DFT results

Crystal, Space group, System, Theory, Remark, Result
AlCTa2, "P6_3/mmc, #194", "chlorine trapped by the tantalum vacancy, Cl next to 3 Al and 1 Ta", r²SCAN, -, "Cl LVM energy (lowest of 3 modes, fixed host) 23 meV; intermediate ħω of the three localized Cl modes in a rigid host lattice 31 meV; highest of the three localised-mode energies of chlorine (frozen host) 31 meV"
Ga2O3 in the amorphous phase, -, "O atom (bonded to 3 Ga; 2.92 Å from the defect) at interstitial H (charge -1; as a hydroxyl; nearest metals Ga at 2.4 Å, Ga at 2.6 Å, Ga at 2.8 Å, Ga at 2.8 Å and Ga at 2.9 Å)", LAK on r²SCAN geometries, such values missed their lab check; a learned potential made the glass; metals trap two of the electrons, ¹⁷O quadrupolar coupling constant C_Q 4.48 MHz
gas-phase formation of Nb(CH3)2F3 and Al(CH3)2F from Nb(CH3)F4 and Al(CH3)3 via ligand exchange, -, -, PBE0-D3(BJ)//ωB97X-D3(BJ), not checked against measurements, enthalpy of reaction at 298 K -31.0 kJ mol⁻¹
one C atom on free-standing monolayer h-BN with a four-atom hole (one B and its three neighbours), -, -, rev-vdW-DF2 on r²SCAN+rVV10 geometries, "r2SCAN+rVV10 missed the one such barrier measured; bonds of the sheet break open; the top is no saddle, but the path's highest minimum; partly strain, at r2SCAN+rVV10's lattice constant", "energy at the translocation transition state referenced to the gas-phase atom -5.72 eV; energy relative to an adatom on the pristine sheet, at the transition state for passing through -4.58 eV"
Si3N4 on polar GaN surfaces, -, N atom (bonded to 3 Si at 1.71 to 1.77 Å; 3.6 Å from the defect's centre; 5.3 Å into the amorphous Si3N4 from the interface at the N face (000-1) of GaN) at an N vacancy (charge +1; 3.7 Å into the amorphous Si3N4 from the interface at the Ga face (0001) of GaN) in a stack, PBEsol ΔSCF on HSE06 geometries, atoms' shifts narrowly missed their lab check; one small model of the interface; includes a wider rearrangement of the stack; a lower structure may be missing, "change in the same atom's N 1s binding energy on introducing the defect 0.06 eV; N 1s ΔBE, initial-state part (with defect minus without, same atom) 0.01 eV; final-state contribution to the N 1s core-level shift relative to the same atom without the defect 0.05 eV"
AlN, -, "Be–Zn complex (Be_{Al}–Zn_{Al}), charge +1, spin 3/2, about Cs symmetry, nucleus: Zn with 4 N at 1.91 to 2.17 Å, part of the defect, 5.13 Å from the atom with the most spin", PBEsol on HSE06 geometries, "a lower, rearranged state exists; a state with opposed spins is lower; the ground state is unsure; not a gapped ground state in this method; the isotropic part lacks core polarization", isotropic part of the zinc-67 hyperfine coupling -15.6 MHz; ⁶⁷Zn dipolar hyperfine coupling T (A∥ = a_iso + 2T) -1.08 MHz
gaseous SnCl3(hfac), -, name: trichloro(hexafluoroacetylacetonato)tin, ωB97M-V without VV10//ωB97X-D3(BJ), -, μ_tot 2.99 D
YAG (Al5O12Y3), "Ia-3d, #230", Cd atom occupying an Y lattice site, HSE06, -, "r_min(Cd–O), charge state q = 0 2.30 Å; Cd dopant offset from the lattice site at q = 0 0.02 Å; r_min(Cd–O), charge state q = -1 2.34 Å; Cd dopant offset from the lattice site at q = -1 0.00 Å"
(001) TiO2/GeO2 SL (anatase), -, "2 and 1 cation planes in turn, stress-free, space group C2/c, the ideal anatase cell's axes a ≤ b", r²SCAN+rVV10, this method missed its lab check, frequency of the soft mode polarized along a 284 cm-1; ω_soft (E ∥ b) 284 cm-1; soft-mode frequency (E ∥ c) 431 cm-1; Δε_soft/ε_ion along a 0.14; relative contribution of the soft mode to the lattice dielectric constant along b 0.14; proportion of the ionic dielectric response along c arising from the soft phonon 0.98
HfO4Zr, "Pc, #7", "Au atom occupying a Hf lattice site, polar orthorhombic phase, Hf and Zr in alternate (001) planes, charge -2, spin 1/2, about C1 symmetry, nucleus: Zr with 7 O at 2.05 to 2.23 Å, 3.44 Å from the atom with the most spin", PBEsol on HSE06 geometries, not checked against measurements, quadrupolar coupling constant of ⁹¹Zr -20.7 MHz
monoclinic ZrO2, P21/c, "F on O's site next to Ti on Zr's site, charge +1, on the O site with 3 Zr at 2.05 to 2.16 Å, atom: F with 1 Ti at 2.14 Å, 2 Zr at 2.21 to 2.30 Å and 5 O at 2.48 to 2.75 Å, part of the defect", PBEsol ΔSCF on r²SCAN geometries, "such values missed their lab check, which had only other elements", F 1s binding energy minus that of fluorine substituting for oxygen in charge state +1 -0.47 eV
bare Ni(111), -, "ordered monolayer of the carboxylic acid C7HF5O2 (R-COOH → RCOO* + ½ H2, R = pentafluorophenyl), 3.21 molecules per nm², 2 per cell", BEEF-vdW on rev-vdW-DF2 geometries, not checked against measurements; uncertain by about 0.2 μB, change in slab spin moment due to the molecular overlayer (ferromagnetic state) 0.2 μB per molecule
HfN, "Fm-3m, #225", carbon trapped by the nitrogen vacancy, RPBE on rescaled r²SCAN geometries, not checked against measurements, base-10 logarithm of the number of vacancies per host atom needed to bind half of the carbon atoms at 100 °C -77.9; base-10 logarithm of the number of vacancies per host atom needed to bind half of the carbon atoms at 400 °C -42.8; base-10 logarithm of the number of vacancies per host atom needed to bind half of the carbon atoms at 800 °C -26.5
C, "Fd-3m, #227", "Ag at a substitutional site, charge +1, spin 1, about C3v symmetry, nucleus: Ag with 12 C at 1.89 to 2.59 Å, part of the defect, 1.89 Å from the atom with the most spin", DD-PBE0 on HSE06 geometries, "transition-metal guests' couplings missed their lab check; the orbital term is left out, and may be large", silver-107 anisotropic hyperfine interaction parameter b (with A∥ = a + 2b) 21.8 MHz
cubic Y2O3, Ia-3, "vacancy of O next to a vacancy of O, charge 0, atom: O with 4 Y at 2.27 to 2.30 Å, 2.9 Å from the defect", PBEsol ΔSCF on r²SCAN geometries, such values missed their lab check, O 1s core-level shift relative to the perfect crystal 0.00 eV
the aqueous oxidation of the Si-Ge bond of SiH2(OH)-GeH3 (a cluster model of SiGe) by H2O2 with F⁻, -, "3 further explicit waters, etchant at 1 mol/L, its parts already together, multistep oxidation", ωB97M-V/C-PCM//B3LYP-D4, this method missed its lab check; ωB97M-V's barriers for Ge and SiGe are far above those from measured etch rates, "effective activation Gibbs energy at 25 °C (maximum rise above the lowest preceding minimum, reactants included) 59.6 kJ mol⁻¹; common logarithm of the transition-state theory (TST) rate per bond per second with 1 molar pre-associated etchant at 25 °C 2.4"
h-BN, "P6_3/mmc, #194", "B–O complex (B_{N}–O_{N}), at the measured lattice, charge -1, atom: B with 4 B at 1.54 to 1.94 Å, part of the defect", r²SCAN ΔSCF, "such values missed their lab check, which had only other elements", B 1s core-level shift relative to the perfect crystal -7.49 eV; initial-state B 1s binding-energy shift with respect to the pristine crystal -6.69 eV; ΔE_B(B 1s) due to final-state effects (vs. the pristine host) -0.80 eV
"the aqueous conversion of [Hf(H3SiO4)2(H2O)6]²⁺ (dodecahedral, singlet, ligand bound by 2 O, protonated at O ×6) to [Hf(H3SiO4)2(H2O)5]²⁺ (pentagonal bipyramidal, singlet, ligand bound by 2 O, protonated at O ×6)", -, "balanced by liquid water; ligand, in any protonation state: silicate", ωB97M-V/SMD//B3LYP-D4 with no outer waters, not checked against measurements, standard Gibbs free energy change at 25 °C -14.5 kJ mol⁻¹
amorphous InGaZnO4 surface with 6.9 OH groups per nm², -, "band of the bend of OH bonded to two Zn (the highest in wavenumber of 3 such; one mode per cell) at the reacting site before the step O-MoO2Cl* + H2O → O-MoO2(OH)* + HCl (earlier: MoO2Cl2 binds at O-H and loses Cl as HCl), 1.2 nm² cell", PBEsol, "such values missed their lab check in r2SCAN+rVV10; one small patch, and a learned potential made the glass", harmonic frequency ω 1011 cm-1
amorphous In-Zn oxide (In:Zn = 2:1), -, "In atom (neighbours O at 2.05, 2.07, 2.09, 2.18 and 2.24 Å; nearest metal Zn at 2.90 Å; 2.28 Å from the defect) at an O vacancy (charge +2; the missing O was bonded to 4 In; nearest metals In at 2.1 Å, In at 2.3 Å, In at 2.5 Å, In at 2.6 Å and In at 3.3 Å)", r²SCAN, "such values missed their lab check, which had only other elements; a learned potential made the glass", ¹¹⁵In quadrupole coupling C_Q (eQV_zz/h) -221 MHz; η_Q 0.14
surface reaction CCCH2CH2C(O)O_ads → CCCH2CH2CO_ads + O_ads on single-crystal Ir(100), -, -, harmonic transition-state theory on RPBE//rev-vdW-DF2, -, "log10 of the forward rate constant in s⁻¹ at 200 °C 7.2; log10 of the forward rate constant in s⁻¹ at 300 °C 8.1; log10 of the forward rate constant in s⁻¹ at 400 °C 8.7; 300 °C reverse rate constant per site at unit coverages, log10(k/s⁻¹) 8.2"
α-Al2O3, R-3c, "C on O's site next to Hf on Al's site, charge 0, spin 1/2, about C1 symmetry, nucleus: C with 3 Al at 1.91 to 2.01 Å and 1 Hf at 2.05 Å, part of the defect and with the most spin", PBEsol on HSE06 geometries, -, isotropic ¹³C hyperfine coupling constant 49.1 MHz; ¹³C anisotropic hyperfine parameter b (A∥ = a + 2b) 61.1 MHz; Voronoi spin population of the atom 0.696 electrons
protolytic ligand substitution of WCl6(g) with (CH3)3CNH2(g) that produces W((CH3)3CNH)Cl5(g) and releases HCl(g), -, -, transition-state theory with Eckart tunneling on PW6B95-D3(BJ)//ωB97X-D3(BJ), the same calculation in ωB97M-V missed its lab check on rates, log10 k_HPL at 100 °C (k in cm³/molecule/s) -27.4; log10 k_HPL at 200 °C (k in cm³/molecule/s) -24.8; log10 k_HPL at 300 °C (k in cm³/molecule/s) -23.1; log10 k_HPL at 400 °C (k in cm³/molecule/s) -21.9
clean anatase TiO2(101), -, "C atom (bonded to H and 2 C; one of 6 alike) of intact adsorbed MgCp2, coverage 0.86 per nm²", HSE06 ΔSCF on r²SCAN+rVV10 geometries, "not checked against measurements; partly dissociated, with a bond stretched by over 18%", "ΔBE(C 1s) vs. C bonded to H, 2 C and Mg in MgCp2(g) -1.18 eV"